1. monoclinic Ga1 La2 Pd2 Pt4 [C2]: r2SCAN meta-GGA average distance between Pt and its 10 nearest neighbours 2.872 Å, average distance between Pd and its 10 nearest neighbours 2.900 Å